First-principles data

[LDA] D03 Fe3Ga (Fm-3m), Hg substituting for Ga, 1 in 8: DOS near E_F (about ±0.4 eV) = 1.101 states/eV per atom, spin polarization P close to the Fermi level = -31.14 %, net spin magnetization integrated over the cell = 48.74 μ_B, largest single-site spin moment (m_max) = 2.413 μ_B
[r2SCAN] SrCaAs2P4 (No. 1): atomic volume = 22.7 Å3/atom
[MACE-MPA-0 (machine-learned potential)] ScNb2Rh9 (No. 123): bulk modulus B = 227 GPa
[r2SCAN] V4AgTe8 (I-4m2), I substituting for Te (4-fold site), 1 in 16: substitution energy = -0.38 eV
[HSE06+D3] MgI2 (magnesium diiodide) (No. 156), 2D sheet, thickness 1 layer: cleavage energy = 0.13 J/m2
[r2SCAN] AgZn2AlS4 (I-42m): stiffness matrix element C33 = 97.93 GPa, stiffness matrix element C44 = 39.19 GPa, ν_VRH = 0.333, longitudinal wave velocity of the polycrystalline aggregate = 5.326 km s⁻¹, polycrystalline shear wave velocity = 2.665 km s⁻¹, Debye temperature from elastic constants = 326.0 K
[PBEsol] UCdO4 (No. 65), neutral O monovacancy (3-fold site), cell size N_atoms = 24: mean outward relaxation of the nearest neighbours around the defect = 0.035 angstrom, maximum host-atom displacement Δr_max = 0.113 angstrom
[OFR2] Sc2AsS (No. 166), La substitutional on Sc, on 1 of 14 sublattice sites: DOS near E_F (about ±0.4 eV) = 0.407 states/eV per atom